DFT results

Compound, System, Functional, Remark, Result
atomic H adsorbate on the Al termination of RuAl(100) after preadsorption of O to an areal density of 22.3 atoms/nm², 1.07 nm² cell, rev-vdW-DF2, the surface itself rearranges; may include a further rebuilding of the surface, closest H(ads)–Ru(surf) contact 1.67 Å
CH3CHI(ads) on Ru(0001) at a preadsorbed DMBD coverage of 1.3 nm⁻², "1.59 nm² cell, dmbd: 2,3-dimethylbutadiene", rev-vdW-DF2, -, closest H(ads)–Ru(surf) contact 1.95 Å; closest I(ads)–Ru(surf) contact 2.75 Å; longest carbon-hydrogen bond length in the adsorbate 1.23 Å; d_C–C of the adsorbed species 1.43 Å; internal C-I bond length of the adsorbate 2.14 Å